First-principles data

Q: What does rVV10 give for a Ni dopant on a Pd site (NiPd) in TiPdTe4 (P-3m1, trigonal) (substituted fraction x = 1/4)?
A: The ΔE_sub is 0.21 eV.